DFT results

Calculations on one He atom in amorphous ZrSiO4 (at one cell's bottleneck, in a ring of 2 Zr, 3 Si and 5 O atoms, centred 1.96 Å from the nearest atom of the undisturbed glass, closest contact He to O 2.18 Å) with PBE0-D3(BJ) on r²SCAN+rVV10 geometries (remark: the same calculation in r2SCAN+rVV10 missed its lab check on average over such films; a learned potential made the glass) yield an energy barrier for permeation from the gas phase to the highest saddle point on the most favourable path through the glass of 0.63 eV and a diffusion barrier (highest point on the lowest-barrier path through the glass, relative to the lowest-energy site) of 0.63 eV.
Calculations on the etch step (*Si)SiF3 + *Si-F → *Si + *Si + SiF4(g) (SiF4 leaving, with a neighbour's F; once the site has reacted with 2 F2) on Si(111) with one F bonded to every outermost Si atom (cell area 1.15 nm²) with r²SCAN+rVV10 (remark: this method missed its lab check on desorption; an adsorbed atom starts beneath the surface) yield a ΔE to the separated products of 0.04 eV and an E$_{des}$ of the gaseous product of 0.34 eV.
With DFT (r2SCAN), we obtain for an O atom (bonded to 2 Ga and 2 Zn; 2.75 Å from the defect) at an O vacancy holding one H (charge +1; as H on metal; the missing O was bonded to 2 Ga and 1 Zn; nearest metals Ga at 1.8 Å, Zn at 2.2 Å, Ga at 2.8 Å, Ga at 3.1 Å and Ga at 3.3 Å) in amorphous Ga-Zn oxide (Ga:Zn = 2:1) (remark: such values missed their lab check; a learned potential made the glass) a C_Q(¹⁷O) of -2.45 MHz and an asymmetry parameter η of the electric field gradient tensor of 0.75.
Calculations on the surface reaction CH$_3$N(CH$_2$)NH$_2$* + O* ⟶ CH$_3$N(CH)NH$_2$* + OH* on the W(110) slab with harmonic transition-state theory on rev-vdW-DF2 (remark: this method missed its lab check on barriers) yield a log10(k$_f$/s⁻¹) at 200 °C, per site at unit coverages of 0.2, a log10(k$_f$/s⁻¹) at 300 °C, per site at unit coverages of 2.5, a log10(k$_f$/s⁻¹) at 400 °C, per site at unit coverages of 4.1 and a log10 of the reverse rate coefficient in s⁻¹ per surface site at 300 °C, for unit coverages of the reacting species of 7.2.
With transition-state theory on optB88-vdW//r²SCAN+rVV10, we obtain for the reaction W(CO)6 → W(CO)5* + CO on a-Si$_3$N$_4$ with 4.3 NH$_2$/nm² and 4.3 NH/nm² (at a gas pressure of 10 Pa, in a 1.16 nm² simulation cell) (remark: r2SCAN+rVV10 missed its lab check on sticking probabilities; its edge-sharing tetrahedra may be unusually reactive; one patch of a glass that a learned potential made; the slab has a lower form; with estimated vibrations) an Arrhenius activation energy referenced to the adsorbed state at 250 °C of 1.24 eV, a log10 of the forward rate constant from the adsorbed state (s⁻¹) at 250 °C of 0.4, a log10(k$_{rev}$/s⁻¹) at 250 °C of 2.9 and a log10 γ (γ = reaction probability per collision) at 250 °C of -11.0.
With one-shot HSE06 on r²SCAN+rVV10 orbitals and geometries, we obtain for a free-standing (11-20) film of 8 cation layers cut from wurtzite (P63mc) ZnO (bare) (remark: not checked against measurements; the k-mesh can miss a band edge) an EA (bulk band edge, mean of both faces) of 4.75 eV.
Calculations on a gain peak (mostly the antisymmetric C-H stretch of CH3 bonded to Si; the higher in wavenumber of 2 such) in the infrared difference spectrum (after less before, reacting groups only, field normal to the surface, 20 cm-1 line width) of the step N-H* + SiMe3(NMe2) → N-SiMe3* + HNMe2 on AlN(10$\bar{1}$0) with NH$_2$ and H coadsorbed one per site on all first-layer Al and N atoms respectively (simulation cell of 0.9 nm²) with r²SCAN+rVV10 (remark: the product may have lower forms) yield a harmonic vibrational wavenumber ν̃ of 3117 cm-1.
Calculations on WF$_6$ on p(2×1)-O/Mo(110), 0.5 ML O in threefold hollows (molecularly adsorbed at 0.89 per nm²) with vdW-DF2 yield a shortest W-O bond length between adsorbate and surface of 2.02 Å.
With DFT (r2SCAN), we obtain for one impact of a neutral 50 eV Ar atom on adsorbate-free monoclinic HfO$_2$($\bar{1}$11) (incident along the normal, on a line that passes 0.83 Å from O 1.0 Å below the top and 1.46 Å from Hf 1.5 Å below the top, slab at 0 K, at the moment of the greatest force on the projectile) (remark: not checked against measurements; one trajectory, not a mean) a P.E. w.r.t. the resting slab and a non-interacting projectile of 22.60 eV.
Calculations on a N3≡Si• dangling bond near the Si$_3$N$_4$/GaN polar-face interfaces (5.1 Å into amorphous Si$_3$N$_4$ from interface 2 (N face, (000$\bar{1}$), of GaN)) with hybrid DFT (HSE06) (remark: one site in one model) yield a total spin moment in charge state 0 of 1 μ_B, a shortest bond distance from the Si atom, to a neighbouring N, charge state 0 of 1.698 Å, an IAO atomic charge of Si for the defect in charge state 0 of 1.09 e and a Hirshfeld spin on the main spin-bearing atom, Si, q = 0 of 0.57 μ_B.
With hybrid DFT (HSE06), we obtain for amorphous indium gallium zinc oxide (In:Ga:Zn = 2:1:1 in atomic ratio) with interstitial hydrogen (N = 171 atoms, sample 8, E$_F$ − E$_{CBM}$ = 0, with respect to ½H$_2$) (remark: a learned potential made the glass; the activation energy is too high, to judge by measurements) a ΔE$_f$(min) + ΔE$_m$(long-range) for charge state +1 of 0.12 eV.
Calculations on the reaction SiCl(OSiH$_3$)(g) + e⁻ → Si(OSiH$_3$)(g) + Cl⁻(g) with B2GP-PLYP-D3(BJ)//ωB97X-D3(BJ) (remark: not checked against measurements) yield a minimum energy thermochemically required for the reaction at 0 K of 1.09 eV.
With r²SCAN+rVV10, we obtain for a C atom (bonded to H, 2 C and Co; one of 2 alike) of intact adsorbed CoCp(CO)2 on bare NiSi(010), in the setting Pnma, whose b is the shortest axis (coverage 0.89 per nm²) (remark: the thin slab distorts; the surface is metastable, as it has a lower form; partly dissociated, with a bond stretched by over 18%; a bond of the surface opens) a d(C–H) of 1.08 Å, a minimum bond distance r$_{min}$(C–C) of 1.42 Å, a largest bond length d(C–C) of 1.51 Å, a d(C–Co) of 2.04 Å and a height above the topmost non-hydrogen atom of the adsorbate-free surface of 2.6 Å.
With r²SCAN + Kubo-Greenwood on PBEsol geometries, we obtain for Ta randomly substituted for Si in TaSi$_2$ in P6$_2$22 (concentration 18% on the silicon sublattice, 12.2 per 100 sites overall, frozen ions, orientationally averaged) (remark: not checked against measurements) a residual electrical resistivity of 203 uOhm cm and a residual resistivity per unit defect concentration of 17 μΩ cm per % of sites.
With PBEsol + Boltzmann transport with a constant mean free path, we obtain for inverse perovskite Sc$_3$InN (r2SCAN lattice parameters and atomic positions) (remark: not checked against measurements) a Δρ$_⊥$/ρ$_0$ (orbital, averaged over three axes, Bλ = 100 T·nm) of 0.15 %, a Δρ$_⊥$/ρ$_0$ (orbital, averaged over three axes, Bλ = 1000 T·nm) of 9.1 %, a longitudinal orbital magnetoresistance Δρ/ρ at Bℓ = 100 T nm, averaged over three axes of 0.018 % and a longitudinal orbital magnetoresistance Δρ/ρ at Bℓ = 1000 T nm, averaged over three axes of 0.67 %.
Calculations on an O atom (bonded to 1 In, 1 Ga and 2 Zn; 3.96 Å from the defect) at an O vacancy (charge 0; the missing O was bonded to 2 In, 1 Ga and 1 Zn; nearest metals Zn at 1.8 Å, Ga at 1.9 Å, In at 2.6 Å, In at 2.6 Å and Ga at 3.3 Å) in low-density non-crystalline InGaZnO$_4$ (mass density 4.75 g/cm³) with DFT (r2SCAN) (remark: not checked against measurements; a learned potential made the glass; with the core hole its sign may differ) yield an O 1s binding energy shift in the initial-state approximation, relative to the O mean in the pristine film of 0.04 eV and an initial-state ΔBE(O 1s) vs. the same atom without the defect of 0.01 eV.
Calculations on one Ca atom on free-standing monolayer 1H-MoS2 with one Mo vacancy (where it lands) with r²SCAN+rVV10 (remark: this method missed its lab check) yield a d$_⊥$ from the sheet mid-plane of 3.03 Å.
With PBE0-D3(BJ)//ωB97X-D3(BJ), we obtain for gaseous HfCl(NH3)⁺ (singlet, cation of: amminechlorohafnium) a relative electronic energy of the triplet (singlet = 0) of 0.17 eV.
With hybrid DFT (HSE06), we obtain for OH on Se's site in free-standing monolayer 2H-MoSe2 (remark: a lower bound, as the guest's own compounds aren't counted; not checked against measurements) a formation energy of the neutral defect under Mo-rich conditions, with O from O$_2$ gas and H from H$_2$ gas of -1.48 eV and a formation energy of the neutral defect under Se-rich conditions, with O from O$_2$ gas and H from H$_2$ gas of -0.32 eV.
With harmonic transition-state theory on RPBE//rev-vdW-DF2, we obtain for the Al(C2H5)3 + RhCl3 → Al(C2H5)3Cl + RhCl2 reaction with all species adsorbed on Al/Rh-terminated RhAl(110) (remark: only an estimate, as no saddle converged) a log10(k$_f$/s⁻¹) at 200 °C, per site at unit coverages of 3.2, a log10(k$_f$/s⁻¹) at 300 °C, per site at unit coverages of 4.6, a log10(k$_f$/s⁻¹) at 400 °C, per site at unit coverages of 5.5 and a log10 of the reverse rate coefficient in s⁻¹ per surface site at 300 °C, for unit coverages of the reacting species of -2.1.
With ωB97X-D3(BJ), we obtain for gaseous GaH(OMe) (name: hydrido(methoxo)gallium) a net atomic charge of gallium in the Hirshfeld scheme of 0.36 e, a Hirshfeld partial charge on the terminal hydrogen bound to the central gallium of -0.10 e, a charge on the MeO ligand from Hirshfeld population analysis of -0.26 e, a Hirshfeld spin population on the Ga atom of 0.72, a Hirshfeld spin on the terminal H bound directly to the central Ga of 0.16 and a Hirshfeld spin population on the methoxy ligand of 0.11.
Calculations on the etch step (*Ge)(*GeCl)(*Si)SiCl + Cl2(g) → (*GeCl)(*Si)SiCl2 + *GeCl (Cl2 breaking the Si-Ge back bond) on Si$_{0.5}$Ge$_{0.5}$(100)-(2×1), with one Cl on each dimer atom (cell area 1.22 nm²) with r²SCAN+rVV10 (remark: one random arrangement of the alloy) yield a product-state length of the new Si-Cl bond of 2.08 Å and a product-state length of the new Ge-Cl bond of 2.25 Å.
With DFT (r2SCAN), we obtain for the Σ3 (112)[1-10] symmetric tilt grain boundary in rock-salt HfN (remark: not checked against measurements) a specific grain boundary energy of 1.732 J/m^2 and an excess volume normalized by grain boundary area of 0.78 Å.
With detailed balance with unit sticking on r²SCAN+rVV10//rev-vdW-DF2, we obtain for I2 adsorbed on Al-terminated γ-TiAl(110) (remark: the same calculation in rev-vdW-DF2 missed its lab check on binding energies; the slab's lower magnetic state isn't used) a common logarithm of the desorption rate coefficient k$_{des}$ in s⁻¹ at 200 °C of 1.9, a common logarithm of the desorption rate coefficient k$_{des}$ in s⁻¹ at 300 °C of 4.2 and a common logarithm of the desorption rate coefficient k$_{des}$ in s⁻¹ at 400 °C of 5.8.